DFT results

Calculations on a Zn atom (bonded to 4 O; 4.00 Å from the defect) at an O vacancy (charge 0; the missing O was bonded to 1 In, 1 Ga and 1 Zn; nearest metals Zn at 1.6 Å, Ga at 1.8 Å, In at 2.5 Å, Zn at 2.6 Å and In at 3.1 Å) in low-density a-InGaZnO4 (ρ = 5.24 g/cm³) with DFT-r2SCAN (remark: not checked against measurements; a learned potential made the glass; with the core hole its sign may differ) yield an initial-state Zn 1s binding-energy shift (relative to its element's mean in the defect-free film) of 0.11 eV and an initial-state Zn 1s binding-energy shift (relative to the same atom without the defect) of -0.41 eV.